Within SevenNet-0 (machine-learned potential), GaInHf₄C₂ (P6̄m2, No. 187) is found to have a bulk modulus of 123 GPa. Within DFT (LDA), CuIr₂Hf (P4/mmm, No. 123) is found to have a bulk modulus of 267 GPa.